We ran r²SCAN on Ga2SiO4F2 [Pnma] and found that its net magnetization is 0.00 μ_B/atom.